Compound	Space group	System	Theory	Result
Zr2FeSi2	C2/m	-1% uniaxial strain along [001]	r²SCAN	volume per atom 15.9 Å³ per atom
tetragonal Sc2CoSn intermetallic	P4/mmm	-	GGA-PBEsol	wavenumber of the lowest-lying optical phonon at the Brillouin zone centre (negative if imaginary) 94.46 cm⁻¹
tetragonal Sr2RhNiSi2 (strontium rhodium nickel silicide)	P-4m2	-	HSE	theoretical bandgap energy 0.00 eV
tetragonal Mo4Fe intermetallic	I4/m	-	PBEsol+DMFT	largest paramagnetic-state d-shell local moment at long times 1.755 μB; largest instantaneous d-electron local moment 2.333 μB